DFT results

| compound | space group | case | functional | remark | result |
|---|---|---|---|---|---|
| Rb3Cu2I5 | Immm | - | PBEsol | - | harmonic average of the effective mass of holes over crystal directions 0.868 m_0; maximum zone-centre vibrational frequency of the computational cell 171.8 1/cm |
| Ag₄Br₃Cl | Amm2 | - | LDA | - | harmonic average of the effective mass of holes over crystal directions 0.423 m_0 |
| Zn₄HgSTe₄ | R3m | - | r2SCAN+D4 | doubtful: the gap is so narrow that the bands may be inverted | harmonic average of the effective mass of holes over crystal directions 0.190 m_0 |
| BaBeSnO4 | Cm | - | MGGAC | - | harmonic average of the effective mass of holes over crystal directions 2.745 m_0 |
| LiZrPdIn | F-43m | - | PBEsol+SOC | - | harmonic average of the effective mass of holes over crystal directions 0.702 m_0 |
| Cd₅ZnSe₂Te₄ | P3m1 | - | PBEsol | doubtful: the gap is so narrow that the bands may be inverted | harmonic average of the effective mass of holes over crystal directions 0.133 m_0 |
| LaGaSeS | Pm | - | r2SCAN+D3(BJ) | - | harmonic average of the effective mass of holes over crystal directions 0.432 m_0 |
| LaCuO2 | P63/mmc | - | EV93 | doubtful | harmonic average of the effective mass of holes over crystal directions 2.261 m_0 |
| Cd₂TeSe | P-4m2 | - | SCAN | - | harmonic average of the effective mass of holes over crystal directions 0.187 m_0 |
| HfZrTiTeO₅ | P1 | - | BEEF-vdW | doubtful | harmonic average of the effective mass of holes over crystal directions 1.558 m_0 |
| magnesium boron nitride | P4/mmm | input structure in space group P4/mmm | r2SCAN | doubtful | harmonic average of the effective mass of holes over crystal directions 1.045 m_0 |
| NaBGeO4 | I-4 | - | r2SCAN | - | harmonic average of the effective mass of holes over crystal directions 2.520 m_0 |